Simulation summary

When Ca substituting for Sc (next to 6 Cl) in Sc7NiCl12 (R-3) (1 in 14) is calculated with SOGGA11, the net spin magnetic moment per cell is 0.998 μ_B and the largest on-site spin moment is 0.501 μ_B. When CdIn$_{2}$SnAs$_{3}$P (Cm) is calculated with r²SCAN (remark: doubtful: the gap is so narrow that the bands may be inverted), the electron effective mass is 0.02 m_0. When Ba$_{2}$La$_{6}$Te$_{3}$S$_{5}$ (Imm2) is calculated with SevenNet-l3i5 (machine-learned potential), the polycrystalline transverse sound velocity is 1.945 km/s and the Θ$_{D}$ (elastic) is 207.2 K. When TiZr3Pd2 (P4mm) is calculated with HISS, the average volume per atom is 19.0 A^3/atom. When InGa$_{4}$As$_{2}$Sb$_{3}$(11$\bar{2}$0) surface (R3m) (slab thickness = 8.5 Å) is calculated with rMS-RPBEl, the electron affinity (EA) is 3.75 eV. When gamma-CsPbI3 (Pnma) is calculated with GGA-PBEsol, the calculated energy gap is 2.36 eV. When Ta$_{5}$MoIr$_{6}$ (Pm) is calculated with vdW-DF2, the near-Fermi-level density of states (DOS, window half-width ≈ 0.4 eV) is 0.729 states/eV per atom. When a neutral Cu interstitial defect (Cu$_{\mathrm{i}}$) in HfSTe (P2$_{1}$/m) (24-atom supercell) is calculated with rVV10, the near-Fermi-level density of states (DOS, window half-width ≈ 0.4 eV) is 0.268 states/eV per atom. When Ca$_{3}$W$_{2}$N$_{6}$(101) surface (I4/mmm) (slab thickness = 7.6 Å) is calculated with LDA, the calculated energy gap is 0.88 eV. When W substituting for Ti (site 2 of 2) in Ti3CrN4 (Pmmm) (1 in 12) is calculated with GGA-PBEsol, the near-Fermi-level density of states (DOS, window half-width ≈ 0.4 eV) is 0.476 states/eV per atom, the near-E$_{F}$ spin polarization is 9.92 % and the largest on-site spin moment is 2.019 μ_B. We ran optB88-vdW on NbNi$_{5}$ (F$\bar{4}$3m) and found that its near-Fermi-level density of states (DOS, window half-width ≈ 0.4 eV) is 0.941 states/eV per atom. When Au$_{2}$Ag$_{3}$(001) surface (C2/m) (slab thickness = 13.6 Å) is calculated with vdW-DF-cx, the WF is 4.26 eV. When InAsO$_{4}$ (I4$_{1}$/amd) is calculated with MACE-MPA-0+D3(BJ) (machine-learned potential), the wavenumber of the lowest-lying optical phonon at the Brillouin zone centre (negative if imaginary) is 68.64 1/cm. We ran r²SCAN on a Ru-for-Ir substitution (Ru$_{\mathrm{Ir}}$) in FeIr$_{4}$Co$_{3}$ (C2/m) (1-in-16 replacement) (remark: doubtful) and found that its near-Fermi-level density of states (DOS, window half-width ≈ 0.4 eV) is 1.163 states/eV per atom, its near-E$_{F}$ spin polarization is -3.40 % and its largest on-site spin moment is 3.177 μ_B. We ran LDA on a neutral Se antisite on the Pt site (Se$_{\mathrm{Pt}}$) in TaPtSe$_{2}$Te$_{2}$ (P$\bar{3}$m1) (24-atom supercell) and found that its near-Fermi-level density of states (DOS, window half-width ≈ 0.4 eV) is 0.403 states/eV per atom. When a neutral vacancy on the Mg sublattice (V$_{\mathrm{Mg}}$) (next to 3 Se and 1 Te) in Mg$_{2}$Cd$_{3}$Se$_{2}$Te$_{3}$ (Cm) (30-atom supercell) is calculated with PBEsol+D3(BJ), the calculated largest energy gap near the Fermi level is 1.268 eV and the calculated E$_{LUMO}$ − E$_{HOMO}$ is 0.000 eV.